Simulation summary

ωB97M-V/SMD//B3LYP-D4 gives HO2⁻-induced Si–N scission in Si(CH3)(NH2)2-NHSiH3 (a cluster mimicking SiCN) in aqueous medium via a pathway that preserves the reagent's O–O bond (3 additional explicit H₂O, etchant at 1 mol L⁻¹, associative reaction path) (remark: this method missed its lab check) an electronic energy ΔE of the prereaction complex referenced to the free reactants of -45.0 kJ mol⁻¹, an electronic energy of TS1 (Si–O bond formation) relative to the isolated reactants of -25.7 kJ mol⁻¹, an electronic energy ΔE of the first intermediate (an adduct) with the separated reactants as zero of -30.0 kJ mol⁻¹, an electronic energy of the second saddle point (H transfer) relative to the separated-reactant asymptote of 3.0 kJ mol⁻¹, a relative electronic energy of the second intermediate (adduct, separated reactants set to zero) of -8.6 kJ mol⁻¹ and an electronic energy change from the separated reactants to transition state 3 (Si-N bond dissociation) of -2.3 kJ mol⁻¹.
ωB97M-V/SMD//B3LYP-D4 gives Hf-O bond breaking in the cluster Hf(OH)3-OTi(OH)3, modelling doped or mixed HfO2, by HF2⁻ in aqueous solution (3 extra explicit H2O, [etchant] = 1 M, incoming ligand coordinates to the metal first) (remark: this method missed its lab check; includes the metal's uptake of water; the metal may hold too few waters; forms with a further bridge, which can be much lower, were left out) an electronic energy ΔE of the prereaction complex referenced to the free reactants of -155.0 kJ mol⁻¹, an electronic energy of the second transition state (formation of the Hf–F bond) with respect to the isolated reactants of -164.2 kJ mol⁻¹ and a third transition-state electronic energy for 2 hydrogen transfers, referenced to infinitely separated reactants of -166.5 kJ mol⁻¹.
ωB97M-V/SMD//B3LYP-D4 gives the breaking of the germanium-germanium bond in Ge(GeH3)(OH)2-GeH3 (a molecular model of germanium) by the HF2⁻ ion in water (associative path, 1 extra explicit water, 1 M etchant) (remark: this method missed its lab check; with so few waters the separated reactants lie too high, so the etchant seems too reactive) an electronic energy ΔE of the prereaction complex referenced to the free reactants of -40.3 kJ mol⁻¹, an electronic energy of TS1 (Ge–F bond formation) relative to the isolated reactants of -1.9 kJ mol⁻¹, an electronic energy ΔE of the first intermediate (an adduct) with the separated reactants as zero of -20.4 kJ mol⁻¹, an electronic energy of transition state 2, where the germanium–germanium bond breaks, relative to infinitely separated reactants of 53.6 kJ mol⁻¹, an Eel(INT2, bond cleaved, new group on the center) − Eel(separated reactants) of 55.1 kJ mol⁻¹ and a third transition-state electronic energy for 2 hydrogen transfers, referenced to infinitely separated reactants of 78.3 kJ mol⁻¹.
ωB97M-V/SMD//B3LYP-D4 gives peroxyacetic acid/HF oxidation of the Si-Si bond in the silicon cluster model SiHF2-SiH3, in water (stepwise oxidation mechanism, with 3 additional explicit waters, etchant as a preformed complex at 1 M) (remark: this method missed its lab check) an electronic energy ΔE of the prereaction complex referenced to the free reactants of -29.7 kJ mol⁻¹, a ΔE_elec of TS1 (Si–O formation, 3 H transfers) vs. separated reactants of -12.5 kJ mol⁻¹, an electronic energy change on forming the intermediate adduct from the isolated reactants of -23.2 kJ mol⁻¹, a ΔE(TS2) relative to separated reactants, Si-O formation with Si-Si and O-O cleavage and H transfer of 0.9 kJ mol⁻¹ and an electronic energy of the post-reaction complex with respect to the separated reactants of -619.7 kJ mol⁻¹.
ωB97M-V/SMD//B3LYP-D4 predicts that H3O⁺-assisted cleavage of the Ge–Si bond by HF in water for the Ge(OH)3-SiH3 cluster model of SiGe (microsolvated by 3 additional H2O, c(preassociated etchant) = 1 mol/L, associative path) (remark: this method missed its lab check) has an electronic energy ΔE of the prereaction complex referenced to the free reactants of -55.2 kJ mol⁻¹, a ΔE_elec of TS1 (Ge–F formation, 2 H transfers) vs. separated reactants of -27.1 kJ mol⁻¹, an electronic energy change on forming the intermediate adduct from the isolated reactants of -65.6 kJ mol⁻¹, an electronic energy of the second transition state (Ge–Si bond breaking with 3 hydrogen transfers) with respect to the isolated reactants of 134.3 kJ mol⁻¹ and an electronic energy of the post-reaction complex with respect to the separated reactants of -59.9 kJ mol⁻¹.
ωB97M-V/SMD//B3LYP-D4 gives H2O2 + F⁻ (aq) oxidation of the Si–C bond of the SiC or SiCO cluster model SiF3–CH2SiH3 (stepwise oxidation mechanism, with 3 additional explicit waters, etchant as a preformed complex at 1 M) (remark: this method missed its lab check) an electronic energy ΔE of the prereaction complex referenced to the free reactants of -23.2 kJ mol⁻¹, an electronic energy ΔE of the first intermediate (an adduct) with the separated reactants as zero of -72.5 kJ mol⁻¹, an electronic energy of the second transition state relative to the separated reactants (Si-O forms and 2 H transfers) of -16.3 kJ/mol, a relative electronic energy of the second intermediate (adduct, separated reactants set to zero) of -24.0 kJ mol⁻¹ and an electronic energy of the post-reaction complex with respect to the separated reactants of -400.4 kJ mol⁻¹.
ωB97M-V/SMD//B3LYP-D4 gives the wet-etch step in which aqueous HF2⁻ breaks the W-O bond of the WO3 cluster model WO2(OH)-OWO2OH (4 extra explicit H2O, [etchant] = 1 M, incoming ligand coordinates to the metal first) (remark: this method missed its lab check; includes the metal's uptake of water; the metal may hold too few waters; forms with a further bridge, which can be much lower, were left out) an electronic energy ΔE of the prereaction complex referenced to the free reactants of -146.8 kJ mol⁻¹, a ΔE_elec of TS1 (W–F formation, H transfer) vs. separated reactants of -131.1 kJ mol⁻¹, an electronic energy change from the separated reactants to the first intermediate (metal bearing a new group other than water, bond still intact) of -177.8 kJ mol⁻¹, an electronic energy of the second transition state (formation of the W–F bond) with respect to the isolated reactants of -136.9 kJ mol⁻¹, an electronic energy of the second intermediate (bond intact, new non-water ligand on the metal) relative to separated reactants of -200.3 kJ mol⁻¹ and an electronic energy of TS3 (H transfer) relative to the separated reactants of -130.0 kJ mol⁻¹.
ωB97M-V/SMD//B3LYP-D4 gives the cleavage of the Si–C bond in SiF3-CH2Si(OH)3 (model cluster for SiC or SiCO) by aqueous F⁻ (3 additional explicit H₂O, etchant at 1 mol L⁻¹, associative reaction path) (remark: this method missed its lab check) an electronic energy ΔE of the prereaction complex referenced to the free reactants of -59.4 kJ mol⁻¹, a ΔE_elec of TS1 (Si–O formation, H transfer) vs. separated reactants of -26.0 kJ mol⁻¹, an electronic energy ΔE of the first intermediate (an adduct) with the separated reactants as zero of -74.3 kJ mol⁻¹, an electronic energy of the second transition state relative to the separated reactants (Si-F forms and 3 H transfers) of -24.1 kJ/mol, a relative electronic energy of the second intermediate (adduct, separated reactants set to zero) of -80.0 kJ mol⁻¹ and an electronic energy of the third transition state (Si–C bond breaking with hydrogen transfer) with respect to the isolated reactants of 25.6 kJ mol⁻¹.
ωB97M-V/SMD//B3LYP-D4 gives the Si-Ge hydrolysis step in acidic wet etching of SiGe (modeled by the SiH(OH)2-GeH3 cluster) with aqueous H3O⁺ (adduct-free direct pathway, 1 M etchant, 3 added explicit waters) (remark: this method missed its lab check; probably too high, as the hydronium must stay beside the bond) an electronic energy ΔE of the prereaction complex referenced to the free reactants of -39.5 kJ mol⁻¹, an electronic energy of the first transition state relative to the separated reactants (Si-O forms, Si-Ge breaks and H transfer) of 58.0 kJ/mol, an electronic energy of intermediate IM (target bond cleaved, entering group bonded to the central atom) measured from the separated-reactant limit of 35.7 kJ mol⁻¹, an electronic energy of the second saddle point (2 H transferred) relative to the separated-reactant asymptote of 43.9 kJ mol⁻¹ and an electronic energy of the post-reaction complex with respect to the separated reactants of -120.8 kJ mol⁻¹.
ωB97M-V/SMD//B3LYP-D4 gives the wet-etch step in which aqueous NH2O⁻ breaks the Ge-Si bond of the SiGe cluster model GeH3-SiH3 (adduct-free direct pathway, 1 M etchant, 3 added explicit waters) (remark: this method missed its lab check) an electronic energy ΔE of the prereaction complex referenced to the free reactants of -23.2 kJ mol⁻¹, an electronic energy of intermediate IM (target bond cleaved, entering group bonded to the central atom) measured from the separated-reactant limit of 49.8 kJ mol⁻¹, an electronic energy of the second saddle point (H transfer) relative to the separated-reactant asymptote of 87.6 kJ mol⁻¹ and an electronic energy of the post-reaction complex with respect to the separated reactants of -31.9 kJ mol⁻¹.
ωB97M-V/SMD//B3LYP-D4 predicts that OH⁻-mediated Si-Si bond rupture of SiH2(NH2)-SiH3 in aqueous solution, a cluster model of SRN (silicon-rich nitride) (3 additional explicit H₂O, etchant at 1 mol L⁻¹, associative reaction path) (remark: this method missed its lab check) has an electronic energy ΔE of the prereaction complex referenced to the free reactants of -28.3 kJ mol⁻¹, a ΔE_elec of TS1 (Si–O formation, H transfer) vs. separated reactants of -14.2 kJ mol⁻¹, an electronic energy ΔE of the first intermediate (an adduct) with the separated reactants as zero of -56.4 kJ mol⁻¹, an electronic energy of transition state 2, where the silicon–silicon bond breaks, relative to infinitely separated reactants of -42.9 kJ mol⁻¹, an Eel(INT2, bond cleaved, new group on the center) − Eel(separated reactants) of -68.7 kJ mol⁻¹ and an electronic energy of TS3 (H transfer) relative to the separated reactants of -53.0 kJ mol⁻¹.